{"compound": "gas-phase ion-pair formation e⁻ + TiCl(OMe)2 → Ti(OMe)2⁺ + Cl⁻ + e⁻", "method": "ωB97M-V//ωB97X-D3(BJ)", "remark": "not checked against measurements", "thermochemical threshold energy at 0 K [eV]": 7.66}
{"compound": "Al(CH₃)₂Cl* + TiF₄* -> Al(CH₃)₂ClF* + TiF₃* on γ-TiAl(110) with Al termination", "method": "harmonic transition-state theory on r2SCAN+rVV10//rev-vdW-DF2", "remark": "the same calculation in rev-vdW-DF2 missed its lab check on barriers; a much lower path may exist; the slab's lower magnetic state isn't used", "log10 of the forward rate constant in s⁻¹ (200 °C, per site at unit coverages)": -5.9, "log10 of the forward rate constant in s⁻¹ (300 °C, per site at unit coverages)": -2.3, "log10 of the forward rate constant in s⁻¹ (400 °C, per site at unit coverages)": 0.2}
{"compound": "second transition state in the aqueous cleavage of the Si-H bond of SiH2(SiH3)-H (a cluster model of silicon) by OH⁻", "system": "3 further explicit waters, etchant at 1 mol/L, associative path; at this point: Si-H breaks", "method": "B3LYP-D4/C-PCM", "Si-H distance (bond to the leaving group) [Å]": 2.345, "magnitude of the imaginary frequency [cm-1]": 121}
{"compound": "rhombohedral ordered Na₀.₅Li₂.₅Sn₂", "space_group": "R3m", "system": "structure optimized with r2SCAN", "method": "DFT-PBEsol", "ballistic conductance per area (across the (0001) plane) [×10¹⁵ S/m²]": 0.194, "ballistic conductance per area (across the (10-10) plane) [×10¹⁵ S/m²]": 0.206, "ballistic conductance per area (across the (11-20) plane) [×10¹⁵ S/m²]": 0.210, "ballistic conductance per area (across the (10-11) plane) [×10¹⁵ S/m²]": 0.205}
{"compound": "C–K pair (neutral atoms, isolated)", "system": "different orbitals for different spins, lowest state found", "method": "scalar-relativistic r2SCAN", "expectation value of S² (0.8 Å apart)": 0.75, "expectation value of S² (0.9 Å apart)": 0.75, "expectation value of S² (1 Å apart)": 0.76, "expectation value of S² (1.1 Å apart)": 0.76, "expectation value of S² (1.2 Å apart)": 0.76, "expectation value of S² (1.3 Å apart)": 0.76}
{"compound": "Ge-substituted GaAs (F-43m, 3.7% Ge occupancy on the As site, 8.1×10²⁰ cm⁻³)", "system": "host at its undoped r2SCAN lattice constants, with an ordered array of neutral impurities", "method": "DFT-r2SCAN", "mean linear lattice strain if the cell were freed [%]": 0.027, "linear lattice strain per dopant density [Å³]": 0.33}
{"compound": "orthorhombic GeAsSe", "space_group": "Pnna", "system": "point defect H_Se", "method": "r2SCAN+rVV10", "unpaired electrons (charge +1)": 0.0, "unpaired electrons (charge 0)": 1, "unpaired electrons (charge -1)": 0.0, "local moment on the H atom (charge 0, in its PAW sphere) [μB]": 0.00}
{"compound": "amorphous In-Ga oxide (In:Ga = 3:1)", "system": "O atom (bonded to 2 In and 1 Ga; 3.65 Å from the defect) at interstitial H (charge -1; as a hydroxyl; nearest metals In at 2.6 Å, In at 2.8 Å, In at 2.8 Å, In at 2.9 Å and Ga at 3.0 Å)", "method": "LAK on r2SCAN geometries", "remark": "such values missed their lab check; a learned potential made the glass; the structure isn't a minimum in HSE06; it may ionize in a larger cell; metals trap two of the electrons, and in HSE06 such forms are almost never as stable as charge +1; includes a lasting rearrangement of the glass", "quadrupole coupling C_Q of ¹⁷O [MHz]": 3.83}
{"compound": "otherwise clean Si(001)-2×1 with rebonded SB steps", "system": "reaction CH3* + H* → CH4(g) (recombinative desorption) at the two atoms of the upper terrace's last dimer (Si-CH3 and Ge-H), 4.73 nm² cell", "method": "HSE06-D3(BJ)//r2SCAN+rVV10", "remark": "not checked against measurements; a structure isn't fully relaxed; its electronic state is in doubt; the steps were kept buckled, though a level form with spins is lower in some methods", "reaction energy (to the adsorbed products, before desorption) [eV]": 1.36}
{"compound": "step in which adsorbed (CH₃)₃CN and adsorbed O react to give adsorbed CH₃C(CH₂)(CH₃)N and adsorbed OH on Mo(321)", "method": "optB88-vdW//rev-vdW-DF2", "remark": "not checked against measurements", "reaction energy (each species adsorbed separately) [eV]": 0.15}
{"compound": "clean Cu(111)", "system": "reaction HexSH → SH* + C6H13* (HexSH = hexanethiol), surface cell area 0.88 nm², p = 10 Pa", "method": "transition-state theory on rev-vdW-DF2//r2SCAN+rVV10", "remark": "this method missed its lab check on sticking probabilities; crowded by its periodic images; the product can fall back, so it assumes a further step that takes 1 s; with estimated vibrations", "log10 of the net rate per site in s⁻¹, ignoring competing reactions (150 °C)": -3.0, "log10 of the net rate per site in s⁻¹, ignoring competing reactions (250 °C)": -5.2, "log10 of the net rate per site in s⁻¹, ignoring competing reactions (350 °C)": -6.7, "log10 of the net rate per site in s⁻¹, ignoring competing reactions (450 °C)": -7.7}
{"compound": "clean Ir(111)", "system": "C atom (bonded to H and 2 C, and to Ir of the surface) of intact adsorbed hexafluoroacetylacetone (enol), surface concentration Γ = 0.98 nm⁻²", "method": "RPBE ΔSCF on r2SCAN+rVV10 geometries", "remark": "not checked against measurements", "core-level C 1s binding-energy shift (relative to C bonded to H and 2 C in gaseous Hhfac, after adding the adsorbate-free surface's work function) [eV]": -1.84}
{"compound": "InGaZnO₄ with an amorphous structure", "system": "O atom (neighbours Ga at 1.94 Å (which has 4 O), In at 2.25 Å (4 O), In at 2.27 Å (4 O), In at 2.27 Å (6 O); 2.82 Å from the defect) at an O vacancy (charge +1; the missing O was bonded to 2 In and 1 Zn; nearest metals In at 1.9 Å, In at 2.2 Å, Zn at 2.5 Å, Ga at 3.4 Å and Ga at 3.6 Å)", "method": "DFT-r2SCAN", "remark": "a learned potential made the glass; this form is never the stable one in HSE06", "net s spin on the atom (in its PAW sphere) [electrons]": 0.014, "net p spin on the atom (in its PAW sphere) [electrons]": 0.121}
{"compound": "the gas-phase silylation In(CH3)3 + Si2H6 → In(SiH3)(CH3)2 + SiH3CH3", "method": "PBE0-D3(BJ)//ωB97X-D3(BJ)", "remark": "not checked against measurements", "reaction enthalpy at 298 K [kJ/mol]": -44.9}
{"compound": "hydrogenated amorphous silicon nitride (SiN:H) with 20% H (modelled as Si44N62H26)", "system": "reaction Si-N + H2S → Si-SH + H-N of one molecule with one Si-N bond, at one 1.75 Å bond picked as typical, with the attacked Si bonded to 4 N, and the leaving N to 3 Si at angles of 112° and 124° to the bond", "method": "rev-vdW-DF2 on r2SCAN+rVV10 geometries", "remark": "not checked against measurements; the glass is a bond-switching model", "energy of the molecule beside the bond before it reacts (relative to the free gas and the empty glass) [eV]": 0.91}
{"compound": "the gas-phase reaction InH2(OEt) → InH2(OH) + C2H4", "method": "ωB97M-V//PBE0-D3(BJ)", "remark": "not checked against measurements", "reaction enthalpy at 298 K [kJ/mol]": 51.2, "Gibbs energy of reaction at 298 K and 1 bar [kJ/mol]": 8, "Gibbs energy of reaction at 500 K and 1 bar [kJ/mol]": -22, "Gibbs energy of reaction at 700 K and 1 bar [kJ/mol]": -52}
{"compound": "amorphous ternary oxide containing indium and gallium in a mole ratio of 1 to 1", "system": "O atom (bonded to 1 In and 2 Ga; 3.32 Å from the defect) at an O vacancy (charge 0; the missing O was bonded to 3 In and 1 Ga; nearest metals Ga at 1.8 Å, In at 1.8 Å, In at 2.2 Å, In at 2.5 Å and Ga at 3.3 Å)", "method": "DFT-r2SCAN", "remark": "not checked against measurements; a learned potential made the glass; with the core hole its sign may differ", "initial-state O 1s binding-energy shift (relative to its element's mean in the defect-free film) [eV]": -0.22, "initial-state O 1s binding-energy shift (relative to the same atom without the defect) [eV]": -0.23}
{"compound": "a-Si₂N₂O with NH₂, OH and NH surface densities of 1.7, 3.4 and 3.4 nm⁻²", "system": "reaction O-[C3H9Si]* + HfCl4 → O-HfCl3* + [C3H9Si]Cl at a full inhibitor layer of (dimethylamino)trimethylsilane (bound by SiMe3(NMe2) + H* → SiC3H9* + C2H7N; 2.5 per nm²), surface cell area 1.18 nm², p = 10 Pa", "method": "transition-state theory on r2SCAN+rVV10", "remark": "not checked against measurements; its edge-sharing tetrahedra may be unusually reactive; one patch of a glass that a learned potential made; the slab has a lower form; with estimated vibrations", "Arrhenius activation energy of the reaction from the adsorbed state (250 °C) [eV]": 1.99, "log10 of the prefactor of the reaction from the adsorbed state in s⁻¹ (250 °C)": 13.1, "log10 of the rate constant of the reaction from the adsorbed state in s⁻¹ (250 °C)": -6.1, "log10 of the reverse rate constant in s⁻¹ (250 °C)": 1.9, "log10 of the reaction probability per collision (250 °C)": -19.8}
{"compound": "P21/c ZrO₂ with 6.25% of the cations replaced by Er, charge-balanced by O vacancies at 1.56% site concentration", "system": "unstressed, disorder represented by a single Zr₃₀Er₂O₆₃ quasirandom cell", "method": "DFT-PBEsol", "remark": "not checked against measurements", "shortest edge of the pseudocubic cell [Å]": 5.160, "middle edge of the pseudocubic cell [Å]": 5.213, "longest edge of the pseudocubic cell [Å]": 5.318}
{"compound": "reaction Ni(EtCp)* → Ni* + (EtCp)* on Si-terminated NiSi2(111)", "method": "harmonic transition-state theory on r2SCAN+rVV10//rev-vdW-DF2", "remark": "the same calculation in rev-vdW-DF2 missed its lab check on barriers", "log10 of the forward rate constant in s⁻¹ (200 °C)": 4.5, "log10 of the forward rate constant in s⁻¹ (300 °C)": 6.0, "log10 of the forward rate constant in s⁻¹ (400 °C)": 7.0, "log10 of the backward rate constant in s⁻¹ (300 °C, per site at unit coverages)": 8.6}
{"compound": "Zn–Zr pair (neutral atoms, isolated)", "system": "pair energy minus the sum of the isolated-atom energies, lowest state found", "method": "scalar-relativistic Hartree-Fock", "remark": "not checked against measurements", "interaction energy (0.3 Å apart) [eV]": 7748.0, "interaction energy (0.35 Å apart) [eV]": 5207.2, "interaction energy (0.4 Å apart) [eV]": 3629.9, "interaction energy (0.45 Å apart) [eV]": 2581.8, "interaction energy (0.5 Å apart) [eV]": 1893.1, "interaction energy (0.6 Å apart) [eV]": 1048.8}
{"compound": "monoclinic ZrO₂", "system": "point defect Ag_Zr", "method": "DD-RSH-CAM", "remark": "less sure for a partly filled d or f shell", "transition level above valence band (+1/0) [eV]": 1.23, "transition level below conduction band (+1/0) [eV]": 5.06, "transition level above valence band (0/-1) [eV]": 1.50, "transition level below conduction band (0/-1) [eV]": 4.79, "transition level above valence band (-1/-2) [eV]": 2.35, "transition level below conduction band (-1/-2) [eV]": 3.94}
{"compound": "amorphous ternary oxide containing indium and gallium in a mole ratio of 1 to 5", "system": "O atom (bonded to 3 Ga; 2.90 Å from the defect) at interstitial H (charge -1; as H on metal; nearest metals Ga at 1.7 Å, Ga at 1.8 Å, Ga at 2.3 Å, Ga at 2.8 Å and In at 3.3 Å)", "method": "DFT-r2SCAN", "remark": "not checked against measurements; a learned potential made the glass; usually not the lowest form at this charge; without the cell's charged background, about 0.2 eV higher per unit of positive charge; with the core hole its sign may differ", "initial-state O 1s binding-energy shift (relative to its element's mean in the defect-free film) [eV]": -0.06, "initial-state O 1s binding-energy shift (relative to the same atom without the defect) [eV]": -0.16}
{"compound": "EtOH adsorbed on dried amorphous SiO2, with strained, exposed Si and 1.4 free OH per nm²", "system": "coverage 0.69 per nm², intact", "method": "RPBE-D3//r2SCAN+rVV10", "remark": "the same calculation in r2SCAN+rVV10 missed its lab check; one small patch, and a learned potential made the glass; the surface is metastable, as it has a lower form", "adsorption energy (negative if bound) [eV]": -1.20}
{"compound": "fluorinated (1̄11) facet of m-ZrO₂ carrying 18.0 F per square nanometre", "system": "reaction Zr* + 4 F* + 2 SiBr4(g) → Zr vacancy + ZrF2Br2(g) + 2 SiFBr3(g) at a top Zr atom (originally bonded to already come out onto the surface, 6.4 Å from its site, and has 6 F), after surface restructuring, in a cell of 1.33 nm²", "method": "RPBE//r2SCAN+rVV10", "remark": "r2SCAN+rVV10 missed its lab check on which materials etch; the surface has many rebuilt forms, and lower ones may exist; the surface is metastable, as it has a lower form", "overall reaction energy per atom removed [eV]": 0.45}
{"compound": "1T-ZrSe₂ (monolayer, free-standing), defect: Sb adatom", "method": "DFT-HSE06", "remark": "such sites, shapes and spins missed their lab check", "net spin moment (charge +2) [μB]": 1, "distance from the Sb atom to its nearest neighbour, Se (charge +2) [Å]": 2.58, "height of the Sb atom above the sheet's outer atomic plane (charge +2) [Å]": 1.77, "Bader charge of the Sb atom (charge +2) [e]": 0.88, "net spin moment (charge +1) [μB]": 0.0, "distance from the Sb atom to its nearest neighbour, Se (charge +1) [Å]": 2.59}
{"compound": "Ba-doped polar orthorhombic Hf₀.₅Zr₀.₅O₂ (Pca2₁) with Ba on 9.38% of cation sites and charge-compensating vacancies on 4.69% of O sites", "system": "unstressed, disorder represented by a single Zr₁₅Hf₁₄Ba₃O₆₁ quasirandom cell", "method": "DFT-PBEsol", "remark": "not checked against measurements; a more distorted form of the stress-free polar phase is lower", "lattice constant a [Å]": 5.286, "lattice constant b [Å]": 5.066, "lattice constant c [Å]": 5.168}
{"compound": "gas-phase reaction Ru(dmae)3 → Ru(dmae)2 + dmae", "system": "dmae: 2-dimethylaminoethoxo", "method": "a collision-limit estimate on PBE0-D3(BJ)", "remark": "not checked against measurements; a ground state's spin is unsure", "log10 of an upper bound on the high-pressure rate constant in s⁻¹ (200 °C)": -3.5, "log10 of an upper bound on the high-pressure rate constant in s⁻¹ (300 °C)": 1.0, "log10 of an upper bound on the high-pressure rate constant in s⁻¹ (400 °C)": 4.1}
{"compound": "fragmentation of an isolated CoF₂(NH₂) molecule into CoF₂⁻ and NH₂ upon electron attachment", "method": "PBE0-D3(BJ)//ωB97X-D3(BJ)", "remark": "not checked against measurements", "thermochemical threshold energy at 0 K [eV]": -0.18}
{"compound": "breakdown of CH₂NH₂ already adsorbed on Al/Ir-terminated IrAl(110) into CH₂* and NH₂*", "method": "RPBE//rev-vdW-DF2", "activation barrier from the adsorbed reactant [eV]": 1.19}
{"compound": "otherwise clean Ge(001)-2×1, with one B atom as the first atom's partner in its dimer", "system": "reaction Cl* + H* → HCl(g) (recombinative desorption) at neighbouring atoms of two dimers in one row (Ge-Cl and Ge-H), 2.56 nm² cell", "method": "HSE06-D3(BJ)//r2SCAN+rVV10", "remark": "r2SCAN+rVV10 missed its lab check on barriers", "activation barrier [eV]": 1.72, "reverse barrier (from the adsorbed products) [eV]": 0.23, "overall barrier (largest rise from any state to a later one, desorption included) [eV]": 1.76}
{"compound": "amorphous multicomponent oxide with In, Ga and Zn cations in a mole ratio of 10:1:1", "system": "In atom (bonded to 6 O; 3.62 Å from the defect) at interstitial H (charge -1; as H on metal; nearest metals In at 1.8 Å, In at 2.0 Å, Ga at 3.2 Å, In at 3.3 Å and Zn at 3.5 Å)", "method": "HSE06 on r2SCAN geometries", "remark": "such values missed their lab check, which had only other elements; a learned potential made the glass; usually not the lowest form at this charge", "quadrupole coupling C_Q of ¹¹⁵In [MHz]": 204}